When a N substitutional on O neighboring the H interstitial in beta-gallia [C2/m, #12] (charge 0, on the O site with 3 Ga at 1.84 to 1.94 Å, atom: N with 1 H at 1.03 Å and 3 Ga at 1.88 to 1.96 Å, part of the defect) is calculated with r²SCAN, the Bader charge of N (ground state) is -1.53 e.